First-principles data

hexagonal potassium bismuthide (P63/mmc, no. 194) (temperature: 600) was studied in self-consistent phonons (a learned potential corrected by r²SCAN+rVV10, on DFT's structure as the potential relaxed it when warm), where its dynamical stabilization temperature (SCPH, r2SCAN-corrected potential) equals 0.0 K and its σ^A (600 K, SCPH, r2SCAN-corrected MLIP, no zero-point motion) equals 0.45.